CoPtAl2 [P1]
functional: DFT-PBEsol
volume: 13.2 Å³/atom

intermetallic TiMnFeGa [P-43m, cubic]
functional: MACE-MPA-0 (machine-learned potential)
bulk modulus: 135 GPa

TiSb3P [Pm], +1% uniaxial strain along [010]
functional: optPBE-vdW
volume: 25.2 Å³/atom

barium metasilicate [P212121, orthorhombic], -1.2% biaxial strain in the (100) plane
functional: TM
calculated band gap: 4.66 eV

TaTi4S6Se4 [P3m1]
functional: r²SCAN+rVV10
energy of formation: -1.40 eV/atom

V3GeN [Cmcm, orthorhombic]
functional: WC
density of states within about 0.2 eV of the Fermi level: 0.766 states/eV per atom

Ga2SbP3 [P3m1, trigonal]
functional: DFT-PBEsol
density of states within about 0.4 eV of the Fermi level: 0.252 states/eV per atom

zinc scandium tin oxide ZnSc2SnO6 [R3, rhombohedral]
functional: DFT-HSE06
calculated smallest direct gap: 4.870 eV
median energy of the optical transitions: 10.28 eV

intermetallic CoMn [P4/mmm, tetragonal]
functional: DFT-r2SCAN
remark: doubtful: the cell isn't fully relaxed
density of states within about 0.4 eV of the Fermi level: 1.054 states/eV per atom
spin polarisation near the Fermi level: -66.15 %
largest spin moment on one atom: 3.726 μB

zirconium tantalum carbide Zr3TaC4 [Pm-3m, cubic]
functional: DFT-r2SCAN
energy of formation: -1.00 eV/atom

magnesium lead selenide MgPbSe2 [I-42d, tetragonal]
functional: r²SCANh
calculated smallest direct gap: 2.448 eV

Pb5GeO8 [P-1]
functional: DFT-HSE06
calculated smallest direct gap: 3.435 eV
median energy of the optical transitions: 6.438 eV